{"compound": "CoNi2Au6Ga6", "space_group": "R3", "method": "r²SCAN", "ΔH_f [eV/atom]": -0.1}
{"compound": "monoclinic CsRbNa2Cd2O4", "space_group": "C2", "method": "PBEsol+D3(BJ)", "remark": "doubtful: it includes the strain energy of another functional's geometry", "ΔH_f [eV/atom]": -1.3}